formula  symmetry  case  theory  remark  result
cubic AlRu  #221  Br bound to the Ru vacancy, Br coordination: 8 Al + 6 Ru  PBEsol on rescaled r2SCAN geometries  not checked against measurements; the small cell strains the interstitial, raising its energy  ZPE-uncorrected E_bind(Br_i–vacancy) with attraction taken as positive 5.26 eV; trapping energy of interstitial bromine at the vacancy (positive if trapping is favourable, including r2SCAN zero-point energy) 5.30 eV
c-In2O3  -  tellurium-on-oxygen substitution, total spin moment of 1 μB in the +3 charge state and 0 μB in the +2 charge state, with a metastable structure in the +2 charge state  HISS  it has rearranged away from the named sites; one charge is never the lowest (negative U); such values missed their lab check  relaxation energy in charge state +3, from the equilibrium geometry of charge state +2 1.21 eV; HR factor, q = +3, starting at the q = +2 geometry 48; effective vibrational quantum ħΩ at charge +3 along the generalized coordinate Q between charge states +3 and +2 22 meV; relaxation energy in charge state +2, from the equilibrium geometry of charge state +3 1.22 eV; HR factor, q = +2, starting at the q = +3 geometry 54; effective vibrational quantum ħΩ at charge +2 along the generalized coordinate Q between charge states +3 and +2 20 meV
zinc-blende AlP  F-43m  interstitial Zn, charge +2, no free-carrier scattering, 1e20 defects/cm³  r2SCAN + T-matrix and Boltzmann transport  this method missed its lab check on dopants that give free carriers; the defect's scattering is probably a little low  lattice contribution to the thermal conductivity at 200 K 61.7 W/mK; lattice contribution to the thermal conductivity at 400 K 35.2 W/mK; lattice contribution to the thermal conductivity at 600 K 25.6 W/mK
wurtzite AlN  P63mc  Mg on Al's site next to Zn on Al's site, charge -1, spin 1/2, about Cs symmetry, nucleus: N with 4 Al at 1.88 to 1.90 Å, 2.95 Å from the atom with the most spin, mean of 2 alike  DFT-HSE06  -  ¹⁴N isotropic hyperfine coupling constant 1.75 MHz; axial part b of the ¹⁴N hyperfine interaction (A∥ = a_iso + 2b) 1.54 MHz; atomic spin population (Voronoi partitioning) 0.025 electrons; N_s↑ − N_s↓ in the atom's PAW sphere 0.001 electrons; l = 1 component of the spin population in the atom's PAW sphere 0.019 electrons